Crystal & Space group & System & Functional & Cell volume per atom [Å^3/atom] \\
\hline
TlRb$_{2}$Cl$_{3}$ & P-3m1 & - & r²SCAN+rVV10 & 28.6 \\
In$_{2}$Hg$_{2}$Li & I4/mmm & spin polarisation off & DFT (r2SCAN) & 23.3 \\
Th$_{3}$LaC$_{3}$N & Pm-3m & - & DFT (PBE) & 18.9 \\
CdAgAcSe$_{3}$ & Cmcm & - & DFT (r2SCAN) & 26.2 \\